Calculated properties

[PBEsol on HSE06 geometries] bixbyite In2O3, fluorine substituting for oxygen complexed with nitrogen substituting for oxygen, defect charge +1, electron spin 1/2, point symmetry ~C1: net spin magnetization summed over all F sites = 0.01 electrons, net spin magnetization summed over all In sites = 0.00 electrons, net spin magnetization summed over all N sites = 0.76 electrons, net spin magnetization summed over all O sites = 0.22 electrons
[r2SCAN on HSE06 geometries] wurtzite ZnO, fluorine substituting for oxygen complexed with a vacant zinc site, defect charge 0, electron spin 1/2, point symmetry ~C1: net spin magnetization summed over all F sites = 0.00 electrons, net spin magnetization summed over all O sites = 0.91 electrons, net spin magnetization summed over all Zn sites = 0.09 electrons
[PBEsol on HSE06 geometries] α-quartz SiO2 [P3_221], phosphorus substituting for silicon complexed with fluorine at an interstitial site, defect charge +1, electron spin 1/2, point symmetry ~C1 (remark: HSE06, which gave the structure, may spread the hole too far): net spin magnetization summed over all F sites = 0.02 electrons, net spin magnetization summed over all O sites = 0.98 electrons, net spin magnetization summed over all P sites = 0.00 electrons, net spin magnetization summed over all Si sites = 0.00 electrons
[r2SCAN on HSE06 geometries] α-GaN, phosphorus substituting for nitrogen complexed with fluorine at an interstitial site, spin-1/2 center with charge 0, near-Cs symmetry (remark: this charge is never the stable one): net spin magnetization summed over all F sites = 0.13 electrons, net spin magnetization summed over all Ga sites = 0.18 electrons, net spin magnetization summed over all N sites = 0.30 electrons, net spin magnetization summed over all P sites = 0.38 electrons